First-principles data

PET-OMAD-S (machine-learned potential) gives monoclinic Na₄AuBr₂Cl in P2/m a polycrystalline shear modulus in the Voigt-Reuss-Hill approximation of 11.75 GPa, a Hill Young's modulus E_H of 30.21 GPa, a VRH Poisson's ratio of 0.286, an isotropic aggregate V_P of 3.136 km/s, a v_t (polycrystal) of 1.718 km/s and a Debye temperature from elastic constants of 194.4 K.

r²SCAN+D3(BJ) gives monoclinic Hf₅InN₄ in Pm a bulk modulus of 182 GPa.

SCAN+rVV10 gives tetragonal In₄AlP₄As in I4̄m2 a V/N of 25 Å³ per atom.

GGA-PBEsol gives tetragonal Li₂Be₂PBi in P4mm a c11 of 138.6 GPa, a c12 of 4.68 GPa, a c13 of 22.11 GPa, a c33 of 83.13 GPa and a c44 of 29.51 GPa.

HSE gives orthorhombic Al₂Ga₂SbAs₃ in Pmm2 (+1.5% biaxial (001) strain at constant perpendicular cell length) a calculated energy band gap of 1.2 eV.

DFT-LDA predicts that monoclinic AlBiSe in P2₁/m (-1.2% [010] uniaxial strain) has a V/N of 28 Å³ per atom.

r²SCAN predicts that In4BiSb2Se in I-42m (+1% biaxial strain in the (100) plane) has a density of states within about 0.2 eV of the Fermi energy of 0.255 states/eV per atom, an energy difference ΔE with respect to the unstrained lattice of 0.925 meV atom⁻¹ and an average in-plane stress (tensile positive) of 0.408 GPa.

r²SCAN gives MoCu3 in P63/mmc (on the lattice of MoIr3) a ρ_ph(300 K) in the ab plane of 90.65 μΩ-cm, a c-axis resistivity due to electron-phonon scattering at 300 K of 81.51 μΩ-cm, a dimensionless electron–phonon coupling λ_el-ph of 0.505 and an electron MFP at 300 K of 2.106 nm.

HSE gives cubic W₂MnRu in Fm3̄m a calculated energy band gap of 0.0 eV.

BEEF-vdW gives tetragonal LaTa₂Ru₃ in P4/mmm a V/N of 18 Å³ per atom.

HSE06+D3(BJ) predicts that 3R-TaSe2 in R3m has a density of states within about 0.2 eV of the Fermi energy of 0.607 states/eV per atom and a Fermi velocity averaged over the Fermi surface of 3.550 10⁵ m/s.

BEEF-vdW gives tetragonal BaRh₂Ge₂ in I4/mmm a density of states within about 0.2 eV of the Fermi energy of 0.293 states/eV per atom.